reaction CF₃OCHF₂(g) → CHF₂O(g) + CF₃(g), parent molecule: difluoromethyl trifluoromethyl ether
functional: PBE0-D3(BJ)//ωB97X-D3(BJ)
remark: not checked against measurements
D_0: 4.21 eV

InGaZnO₄ in the R3m structure with 25% Ti occupancy of the In positions (dopant density 3.1×10²¹ cm⁻³), crystalline, Ga and Zn in distinct layers, ordered neutral dopants, lattice constants fixed at pristine r2SCAN values, SOC neglected
functional: LAK on r2SCAN geometries
remark: not checked against measurements; dopant states pin the Fermi level, so the carrier count is an estimate
mean energy of the lowest majority-spin Ti d level in the conduction band (above the valence band edge): 2.74 eV
bottom of the lowest majority-spin Ti d level in the conduction band (above the valence band edge): 2.47 eV
top of the lowest majority-spin Ti d level in the conduction band (above the valence band edge): 2.91 eV
occupancy of the lowest majority-spin Ti d level in the conduction band: 85 %
share on Ti of the lowest majority-spin Ti d level in the conduction band: 84 %

clean, stepped (001) surface of silicon (2×1, SB steps, rebonded edge), reaction SiH2Cl2(g) → SiHCl2* + H* (dissociative adsorption) at two neighbouring rebonded atoms at a step's foot (bare Si and bare Si), cell cross-section 4.73 nm² parallel to the surface
functional: r2SCAN+rVV10
remark: this method missed its lab check on barriers; the steps were kept buckled, though a level form with spins is lower in some methods
activation energy from the adsorbed state: 0.21 eV
E_TS relative to separated reactants: -0.41 eV
overall energy barrier (largest rise from any state to a later one): 0.21 eV

aqueous cleavage of the P-O bond of PO(OH)2-OPO(OH)2 (a cluster model of phosphosilicate glass) by F⁻, microsolvated by 3 extra waters, 1 mol/L etchant, associative route
functional: ωB97M-V/C-PCM//B3LYP-D4
remark: this method missed its lab check
largest free energy barrier at 25 °C measured from the reactants or any preceding minimum: 75.2 kJ/mol
common logarithm of the transition-state theory (TST) rate per bond per second in 1 molar etchant at 25 °C: -0.4

Ta(NH₂)I₄ adsorbed on the N-terminated (101̄1) surface of ε-TaN
functional: r2SCAN+rVV10//rev-vdW-DF2
remark: the same calculation in rev-vdW-DF2 missed its lab check; some starts fell apart, so it may be short-lived
ΔE_form (ref. Ta(s), HI(g), NH₃(g), H₂(g)): -9.67 eV

low-density a-InGaZnO₄ (ρ = 4.75 g/cm³), In atom (neighbours O at 2.06, 2.09, 2.09, 2.14 and 2.29 Å; nearest metal Ga at 2.94 Å; 2.35 Å from the defect) at an O vacancy (charge +2; the missing O was bonded to 3 In; nearest metals In at 2.3 Å, In at 2.5 Å, In at 2.7 Å, Ga at 3.2 Å and Ga at 3.6 Å)
functional: LAK ΔSCF on r2SCAN geometries
remark: not checked against measurements; a learned potential made the glass; without the cell's charged background, about 0.2 eV higher per unit of positive charge
ΔBE(In 3d) relative to the In mean in the defect-free film: 0.53 eV

zinc-blende AlP in F4̄3m, tantalum incorporated on the aluminum sublattice (Ta_{Al}), neutral defect with 2 unpaired electrons
functional: DFT-HSE06
on-site IFC of Ta (isotropic): 16.2 eV/Å²

otherwise H-terminated Si₀.₇₅Ge₀.₂₅(001)-(2×1), coherently strained to Si (−1.0% strain), reaction SiH2Cl2(g) → SiH2Cl* + Cl* (dissociative adsorption) at the two atoms of one dimer (bare Si and bare Si), cell cross-section 2.36 nm² parallel to the surface
functional: r2SCAN+rVV10
remark: this method missed its lab check on barriers; one random arrangement of the alloy
activation energy from the adsorbed state: 0.06 eV
E_TS relative to separated reactants: -0.32 eV
backward reaction barrier: 2.06 eV
overall energy barrier (largest rise from any state to a later one): 0.06 eV

(2×1)-reconstructed Ge(100) surface with each dimer capped by one OH and one H and all OH on the same side of the row, band of the O-H stretch of OH bonded to Ge (4 modes per cell) at the reacting site before the step O-H* + SiMe3(NMe2) → O-SiMe3* + HNMe2, cell covering 1.3 square nanometres
functional: rev-vdW-DF2
average bond length for the stretching mode: 0.976 angstrom

amorphous InZnO_x (In/Zn = 1/3), O atom (neighbours Zn at 1.97 Å (which has 3 O), In at 2.10 Å (5 O), In at 2.21 Å (6 O), Zn at 2.23 Å (4 O); 2.64 Å from the defect) at an O vacancy holding one H (charge +1; as H on metal; the missing O was bonded to 4 Zn; nearest metals Zn at 1.7 Å, Zn at 2.0 Å, Zn at 2.4 Å, Zn at 2.6 Å and Zn at 3.4 Å)
functional: DFT-r2SCAN
remark: such values missed their lab check; a learned potential made the glass; includes a lasting rearrangement of the glass
¹⁷O quadrupole coupling constant (C_Q): 4.20 MHz
asymmetry parameter η of the electric field gradient tensor: 0.80

ClF₃ adsorbed on an amorphous Si₃N₄ surface carrying 4.3 NH₂ and 4.3 NH groups per nm², molecularly adsorbed at 0.86 per nm²
functional: RPBE-D3//r2SCAN+rVV10
remark: not checked against measurements; one small patch, and a learned potential made the glass; the surface is metastable, as it has a lower form; at best metastable, as a reacted form is lower in r2SCAN+rVV10
binding energy to the surface (negative if bound): -1.51 eV

clean (110) surface of RuAl, surface Al atom (bonded to 6 Ru, and to 2 O of the adsorbate; 0.2 Å above the adsorbate-free surface's top heavy atom) beside reacted O2 (split into 2 × O (on Al and Ru)), areal coverage of 1.00 per square nanometer
functional: r2SCAN on r2SCAN+rVV10 geometries
remark: other products may be lower
Bader effective charge of aluminum in the ground state: 2.20 e
net Bader charge of the core-ionized aluminum atom, core-hole charge included: 1.54 e

gaseous ZnPh2, name: diphenylzinc
functional: r2SCAN-D4//ωB97X-D3(BJ)
remark: not checked against measurements; the ion is at best metastable
adiabatic electron affinity (AEA): 0.08 eV
vertical detachment energy of the anion: 1.06 eV

H₃PO₄-aided aqueous reaction of water with the SiCN model cluster Si(OH)₃-NHCH₃ that breaks the Si–N bond, microsolvated by 3 extra waters, 1 mol/L etchant, associative route
functional: r2SCAN-D4/SMD//B3LYP-D4
remark: this method missed its lab check
Gibbs free energy of association of the separated reactants into the reactant complex at 25 °C: -26.5 kJ/mol
ΔG of TS1 for Si-O bond formation at 25 °C with respect to the separate reactants: -7.0 kJ/mol
relative Gibbs energy of intermediate 1 (adduct, 25 °C, separated reactants = 0): -24.1 kJ/mol
G_rel of intermediate 2 (adduct, 25 °C, reference: reactants at infinite separation): -28.1 kJ/mol
Gibbs free energy change from the isolated reactants to transition state 3 (silicon–nitrogen bond scission) at 25 °C: -6.4 kJ/mol
Gibbs free energy of the product complex relative to the separated reactants at 25 °C: -95.5 kJ/mol

gas-phase dissociation BMe(OMe)⁺ → B(OMe) + CH3⁺
functional: ωB97M-V//ωB97X-D3(BJ)
remark: not checked against measurements
dissociation energy at 0 K: 6.45 eV

the aqueous cleavage of the Ga-As bond of Ga(OH)2(H2O)-AsH2 (a cluster model of GaAs) by HF, 3 further explicit waters, etchant at 1 mol/L, a path on which the metal first binds the new group
functional: r2SCAN-D4/SMD//B3LYP-D4
remark: this method missed its lab check; includes the metal's uptake of water; the metal may hold too few waters
Gibbs free energy of the product complex relative to the separated reactants at 25 °C: -17.1 kJ/mol

Mo on Ni's site in amorphous Ni50Ta50, mean over sites
functional: DFT-r2SCAN
remark: not checked against measurements; a learned potential made the glass; only 2 sites gave a value
energy of substitution with Mo and Ni chemical potentials taken from the bulk elements: 1.10 eV

isolated Mo adatom on Co(0001) whose top layer contains Zr at a fraction of 1/4
functional: RPBE
remark: functionals disagree on its spin; the added element's arrangement is assumed
shortest distance to an Co atom at the transition state of the lowest-barrier hop: 2.10 angstrom
height h at the TS of the most favorable hop, above the top atom of the clean surface: 1.16 angstrom
Bader charge in the transition state (TS) of the easiest hop: -0.18 e
adatom spin moment magnitude (Hirshfeld) at the lowest-barrier hopping saddle point: 0.61 μB

NiSi in Pnma, MnP-type structure, axes b < a < c, in tension along [011], other stresses relaxed
functional: DFT-r2SCAN
remark: the structure may change to another form before the highest stress
relative change in volume ΔV/V_0 under 15% tensile strain: 5.4 %
relative change in volume ΔV/V_0 under 17.5% tensile strain: 6.3 %
relative change in volume ΔV/V_0 under 18.8% tensile strain: 6.7 %
relative change in volume ΔV/V_0 under 19.4% tensile strain: 6.8 %

cubic La2O3 in Ia-3, Ge on La's site, on the 8a site with 6 O neighbours at a mean 2.45 Å
functional: G0W0@r2SCAN + r2SCAN relaxation energies
remark: r2SCAN misplaces the host's 4f levels; the host's gap may be too narrow; not converged with the cell's size; not checked against measurements
trap level E_t − E_v (+1/-1): 3.19 eV

amorphous In-Ga-Zn oxide (In:Ga:Zn = 4:2:3), In atom (with a share of the trapped electrons; neighbours O at 2.10, 2.11 and 2.16 Å; nearest metal Zn at 2.65 Å; 2.86 Å from the defect) at interstitial H (charge -1; as a hydroxyl; nearest metals In at 2.6 Å, In at 2.8 Å, Zn at 2.8 Å, In at 2.9 Å and Zn at 3.0 Å)
functional: DFT-r2SCAN
remark: such values missed their lab check, which had only other elements; a learned potential made the glass; it may ionize in a larger cell; metals trap two of the electrons, and in HSE06 such forms are almost never as stable as charge +1
C_Q(¹¹⁵In): -247 MHz
asymmetry parameter η of the electric field gradient tensor: 0.57

Nb₂N in P3̄1m, nickel diffusion by exchange with a vacancy, occupying the Nb lattice site, associated with a missing Nb atom
functional: DFT-r2SCAN
remark: not checked against measurements
impurity–vacancy binding energy (positive if attractive): 0.41 eV

amorphous MoO₃ slab with a surface OH density of 4.1 per nm², modeling the native oxide on molybdenum, full inhibitor layer of ethanol (bound by EtOH + OH* → C2H5O* + H2O), inhibitor coverage 3.4 nm⁻² (molecules), 1.46 nm² cell
functional: r2SCAN+rVV10
remark: one patch of a glass that a learned potential made
average O-Mo bond length to the surface: 1.92 angstrom
average total Bader charge of the largest chemisorbed fragment of a molecule: -0.40 e
difference in cell dipole moment, inhibited minus uninhibited surface (positive if its positive end points outward): 0.89 e Å

OH-terminated amorphous HfO₂ (6.7 OH nm⁻²), HfCl4 adsorbed on a full inhibitor layer of hexanethiol (bound by HexSH + OH* → C6H13S* + H2O; 4.2 per nm²), cell footprint 1.19 nm²
functional: optB88-vdW//r2SCAN+rVV10
remark: not checked against measurements; includes a rearrangement of the surface; one patch of a glass that a learned potential made; the adsorbed precursor has a lower state, perhaps behind a barrier
energy of molecular adsorption, with negative values meaning bound: -0.65 eV